DFT results

- Ba2LaAgF8 (I4/mmm): r²SCAN electron effective mass 0.66 m_0
- Ta2WNi (P4/mmm): HSE06 enthalpy of formation -0.06 eV per atom